1. amorphous HfO2 with 6.7 OH per nm², reaction HfCl4 → HfCl3* + Cl* at a full inhibitor layer of pinacolborane (bound by HBpin + H* → BC6H12O2* + H2; 3.3 per nm²), less one molecule per cell,, 1.19 nm² cell, gas at 10 Pa: transition-state theory on optB88-vdW//r²SCAN+rVV10 (remark: not checked against measurements; from a constrained structure, not a true saddle; one patch of a glass that a learned potential made; the top may be a constrained point on the way into the layer; with estimated vibrations) log10(k/s⁻¹) from the adsorbed state at 250 °C 11.5
2. pristine W(110), reaction [C4H9S]* + Ta(NtBu)(NMe2)3 → NMe2* + [C4H9S]Ta(NtBu)(NMe2)2 (Ta(NtBu)(NMe2)3 = (tert-butylimido)tris(dimethylamido)tantalum) at a full inhibitor layer of butanethiol (bound by BuSH → C4H9S* + ½ H2; 6.1 per nm²), 1.48 nm² cell, gas at 10 Pa: transition-state theory on optB88-vdW//r²SCAN+rVV10 (remark: not checked against measurements; an inhibitor lifts off the surface, over an unknown barrier; from a constrained structure, not a true saddle; with estimated vibrations) log10(k/s⁻¹) from the adsorbed state at 250 °C -78.9
3. pristine Ru(0001), reaction Ru(tmm)(CO)3 → Ru(tmm)(CO)2* + CO* (Ru(tmm)(CO)3 = tricarbonyl(trimethylenemethane)ruthenium) at a full inhibitor layer of imidazole (bound by imidazole → C3H3N2* + ½ H2; 4.4 per nm²), 1.57 nm² cell, gas at 10 Pa: transition-state theory on rev-vdW-DF2//r²SCAN+rVV10 (remark: not checked against measurements; a spectator ligand has slipped on or left its metal; the inhibitors move aside, over an unknown barrier; with estimated vibrations) log10(k/s⁻¹) from the adsorbed state at 250 °C -11.2
4. clean C54-TiSi2(001) surface, reaction Hf(NMe2)4 → C8H23HfN4* + H* (by C-H scission; Hf(NMe2)4 = tetrakis(dimethylamido)hafnium) at a full inhibitor layer of butylphosphonic acid (bound by BuPO3H2 → PC4H10O3* + H*; 3.8 per nm²), 1.57 nm² cell, gas at 10 Pa: transition-state theory on rev-vdW-DF2//r²SCAN+rVV10 (remark: not checked against measurements; an unconfirmed saddle; the slab has a lower form; with estimated vibrations) log10(k/s⁻¹) from the adsorbed state at 250 °C -7.4
5. pristine Mo(110), reaction AlCl3 → AlCl2* + Cl* at a full inhibitor layer of aniline (bound by aniline → C6H6N* + ½ H2; 2.6 per nm²), 1.54 nm² cell, gas at 10 Pa: transition-state theory on optB88-vdW//r²SCAN+rVV10 (remark: not checked against measurements; the inhibitors move aside, over an unknown barrier; with estimated vibrations) log10(k/s⁻¹) from the adsorbed state at 250 °C -6.3
6. a-Al2O3 with an OH site density of 7.2 sites/nm², reaction O-[C4H12NSi]* + Mo(NtBu)2(NMe2)2 → O-Mo(NtBu)2(NMe2)* + [C4H12NSi]NMe2 (Mo(NtBu)2(NMe2)2 = bis(tert-butylimido)bis(dimethylamido)molybdenum) at a full inhibitor layer of bis(dimethylamino)dimethylsilane (bound by SiMe2(NMe2)2 + H* → SiC4H12N* + C2H7N; 1.8 per nm²), less one molecule per cell,, 1.11 nm² cell, gas at 10 Pa: transition-state theory on optB88-vdW//r²SCAN+rVV10 (remark: not checked against measurements; an unconfirmed saddle; crowded by its periodic images; one patch of a glass that a learned potential made; other bonds change too; the slab has a lower form; with estimated vibrations) log10(k/s⁻¹) from the adsorbed state at 250 °C -7.2
7. methylated a-SiO2 (SiOCH model) with 2.8 Si-CH3 and 1.4 OH per nm², reaction O-[C3H9Si]* + Al(iBu)3 → O-Al(iBu)2* + [C3H9Si]iBu (Al(iBu)3 = triisobutylaluminium) at a full inhibitor layer of (dimethylamino)trimethylsilane (bound by SiMe3(NMe2) + H* → SiC3H9* + C2H7N; 0.7 per nm²), 1.45 nm² cell, gas at 10 Pa: transition-state theory on optB88-vdW//r²SCAN+rVV10 (remark: not checked against measurements; one patch of a glass that a learned potential made; the slab may have a lower form; with estimated vibrations) log10(k/s⁻¹) from the adsorbed state at 250 °C -7.2
8. clean (100) surface of TiN, reaction [C4H7O2]* + Ru(tmm)(CO)3 → [C4H7O2]Ru(tmm)(CO)2* + CO (Ru(tmm)(CO)3 = tricarbonyl(trimethylenemethane)ruthenium) at a full inhibitor layer of butanoic acid (bound by nPrCOOH → C4H7O2* + ½ H2; 5.6 per nm²), less one molecule per cell,, 1.78 nm² cell, gas at 10 Pa: transition-state theory on optB88-vdW//r²SCAN+rVV10 (remark: not checked against measurements; from a constrained structure, not a true saddle; its electronic state is in doubt; with estimated vibrations) log10(k/s⁻¹) from the adsorbed state at 250 °C -32.2
9. clean (100) surface of TiC, reaction HfCp(NMe2)3 → Hf(NMe2)3* + C5H5* (HfCp(NMe2)3 = (cyclopentadienyl)tris(dimethylamido)hafnium), 1.21 nm² cell, gas at 10 Pa: transition-state theory on optB88-vdW//r²SCAN+rVV10 (remark: r2SCAN+rVV10 missed its lab check on sticking probabilities; a higher saddle may lie on the way; a structure isn't fully relaxed; the saddle covers only part of the step; with estimated vibrations) log10(k/s⁻¹) from the adsorbed state at 250 °C 2.9
10. a-Si3N4 with 4.3 NH2/nm² and 4.3 NH/nm², reaction Mo(CO)6 → MoC6O6(NH2)* (in which the surface's Si-N bond parts, with what it took from the surface in brackets) at a full inhibitor layer of octylphosphonic acid (bound by OctPO3H2 + NH2* → PC8H18O3* + NH3; 4.3 per nm²), 1.16 nm² cell, gas at 10 Pa: transition-state theory on rev-vdW-DF2//r²SCAN+rVV10 (remark: not checked against measurements; from a constrained structure, not a true saddle; its edge-sharing tetrahedra may be unusually reactive; one patch of a glass that a learned potential made; other bonds change too; the slab has a lower form; with estimated vibrations) log10(k/s⁻¹) from the adsorbed state at 250 °C -68.5
11. bare Rh(111), reaction [C5H14NSi]* + HfCl4 → Cl* + [C5H14NSi]HfCl3* at a full inhibitor layer of (dimethylamino)trimethylsilane (bound by SiMe3(NMe2) → SiC5H14N* + ½ H2; 2.0 per nm²), 0.99 nm² cell, gas at 10 Pa: transition-state theory on optB88-vdW//r²SCAN+rVV10 (remark: not checked against measurements; its electronic state is in doubt; r2SCAN+rVV10's magnetism here may be an artefact; with estimated vibrations) log10(k/s⁻¹) from the adsorbed state at 250 °C 1.2
12. pristine Cu(111), reaction SiH2(NEt2)2 → SiH(NEt2)2* + H* (SiH2(NEt2)2 = bis(diethylamino)silane) at a full inhibitor layer of butanethiol (bound by BuSH → C4H9S* + ½ H2; 6.1 per nm²), 1.48 nm² cell, gas at 10 Pa: transition-state theory on rev-vdW-DF2//r²SCAN+rVV10 (remark: not checked against measurements; a surface atom is drawn up, over an unknown barrier; from a constrained structure, not a true saddle; its electronic state is in doubt; with estimated vibrations) log10(k/s⁻¹) from the adsorbed state at 250 °C -21.1
13. 4H-SiC(0001), with one H on each top Si atom, reaction Si-H* + Hf(MeCp)2Me(OMe) → Si-Me* + HfH(MeCp)2(OMe) (Hf(MeCp)2Me(OMe) = methoxo(methyl)bis(methylcyclopentadienyl)hafnium), 0.98 nm² cell, gas at 10 Pa: transition-state theory on HSE06-D3(BJ)//r²SCAN+rVV10 (remark: r2SCAN+rVV10 missed its lab check on sticking probabilities; a lower path may exist; on the hexagonally stacked one of this polytype's two terraces; with estimated vibrations) log10(k/s⁻¹) from the adsorbed state at 250 °C -13.6
14. NH2/OH/NH-terminated amorphous Si2N2O (1.7, 3.4 and 3.4 groups/nm², respectively), reaction O-[C3H9Si]* + Ru(EtCp)2 → O-Ru(EtCp)* + [C3H9Si]EtCp (Ru(EtCp)2 = bis(ethylcyclopentadienyl)ruthenium) at a full inhibitor layer of (dimethylamino)trimethylsilane (bound by SiMe3(NMe2) + H* → SiC3H9* + C2H7N; 2.5 per nm²), less one molecule per cell,, 1.18 nm² cell, gas at 10 Pa: transition-state theory on HSE06-D3(BJ)//r²SCAN+rVV10 (remark: not checked against measurements; a higher saddle may lie on the way; from a constrained structure, not a true saddle; its edge-sharing tetrahedra may be unusually reactive; one patch of a glass that a learned potential made; the slab has a lower form; with estimated vibrations) log10(k/s⁻¹) from the adsorbed state at 250 °C -28.9
15. 2×1-reconstructed Ge(100) with both atoms of each dimer terminated by one H apiece, reaction MoOCl4 → MoOCl3* + Cl*, 1.28 nm² cell, gas at 10 Pa: transition-state theory on rev-vdW-DF2//r²SCAN+rVV10 (remark: this method missed its lab check on sticking probabilities; an electron probably moves on adsorption; the saddle may be that of another motion; with estimated vibrations) log10(k/s⁻¹) from the adsorbed state at 250 °C 3.6
16. bare cubic TaN(100), distorted, reaction HfCl4 → HfCl3* + Cl* at a full inhibitor layer of acetic acid (bound by AcOH → C2H3O2* + ½ H2; 5.2 per nm²), 1.54 nm² cell, gas at 10 Pa: transition-state theory on optB88-vdW//r²SCAN+rVV10 (remark: not checked against measurements; its electronic state is in doubt; the ideal slab's distortion is peculiar to this cell; with estimated vibrations) log10(k/s⁻¹) from the adsorbed state at 250 °C -5.9
17. amorphous WO3 with 4.1 OH per nm² (a model of tungsten's native oxide), carrying the product of Mo(PhEt)2 → Mo(PhEt)* + PhEt, reaction Mo(PhEt)* + H2 → MoH(PhEt)* + H* (with that H on an atom that held the fragment), 1.46 nm² cell, gas at 10 Pa: transition-state theory on rev-vdW-DF2//r²SCAN+rVV10 (remark: not checked against measurements; a higher saddle may lie on the way; a lower path may exist; a spin crossing wasn't calculated; one patch of a glass that a learned potential made; the precursor's own reaction is doubtful; with estimated vibrations) log10(k/s⁻¹) from the adsorbed state at 250 °C 5.0
18. hydroxylated (0001) surface of wurtzite ZnO with 5.6 bridging OH groups per nm², reaction Ru(tmm)(CO)3 → Ru(tmm)(CO)2* + CO (Ru(tmm)(CO)3 = tricarbonyl(trimethylenemethane)ruthenium) at a full inhibitor layer of (dimethylamino)trimethylsilane (bound by SiMe3(NMe2) + H* → SiC3H9* + C2H7N; 2.8 per nm²), 1.44 nm² cell, gas at 10 Pa: transition-state theory on rev-vdW-DF2//r²SCAN+rVV10 (remark: not checked against measurements; a structure isn't fully relaxed; from a constrained structure, not a true saddle; the polar slab has an unscreened field; with estimated vibrations) log10(k/s⁻¹) from the adsorbed state at 250 °C -22.6
19. model Ru native oxide: disordered RuO2 overlayer on Ru(0001), 3.8 OH per nm², reaction Ru(chd)(CO)3 → C9H7O3Ru* + H* (by C-H scission; Ru(chd)(CO)3 = tricarbonyl(1,3-cyclohexadiene)ruthenium), 1.57 nm² cell, gas at 10 Pa: transition-state theory on rev-vdW-DF2//r²SCAN+rVV10 (remark: this method missed its lab check on sticking probabilities; a lower, reacted state exists; its electronic state is in doubt; one patch of a glass that a learned potential made; with estimated vibrations) log10(k/s⁻¹) from the adsorbed state at 250 °C 1.9
20. a-InGaZnO4 with an OH site density of 6.9 sites/nm², reaction [C6H5N]H* + Ru(EtCp)2 → [C6H5N]Ru(EtCp)* + EtCpH (Ru(EtCp)2 = bis(ethylcyclopentadienyl)ruthenium) at a full inhibitor layer of aniline (bound by aniline + OH* → C6H6N* + H2O; 4.3 per nm²), 1.16 nm² cell, gas at 10 Pa: transition-state theory on rev-vdW-DF2//r²SCAN+rVV10 (remark: not checked against measurements; from a constrained structure, not a true saddle; its electronic state is in doubt; one patch of a glass that a learned potential made; the slab has a lower form; with estimated vibrations) log10(k/s⁻¹) from the adsorbed state at 250 °C -45.6
21. pristine Co(0001), reaction [C5H14NSi]* + CoCp(CO)2 → C5H5* + [C5H14NSi]Co(CO)2* (CoCp(CO)2 = dicarbonyl(cyclopentadienyl)cobalt) at a full inhibitor layer of (dimethylamino)trimethylsilane (bound by SiMe3(NMe2) → SiC5H14N* + ½ H2; 2.0 per nm²), 1.47 nm² cell, gas at 10 Pa: transition-state theory on optB88-vdW//r²SCAN+rVV10 (remark: not checked against measurements; from a constrained structure, not a true saddle; with estimated vibrations) log10(k/s⁻¹) from the adsorbed state at 250 °C -15.1
22. wurtzite CoO(0001) with 5.7 bridging OH per nm² (a model of cobalt's native oxide), reaction O-[C6H11]* + MoCl5 → O-MoCl4* + [C6H11]Cl* at a full inhibitor layer of 3-hexyne (bound by hexyne + H* → C6H11*; 2.8 per nm²), 1.40 nm² cell, gas at 10 Pa: transition-state theory on rev-vdW-DF2//r²SCAN+rVV10 (remark: not checked against measurements; a higher saddle may lie on the way; an unconfirmed saddle; other bonds change too; the adsorbed precursor is ionized, so this holds only at about one per cell; this method nearly closes the oxide's gap; with estimated vibrations) log10(k/s⁻¹) from the adsorbed state at 400 °C -7.7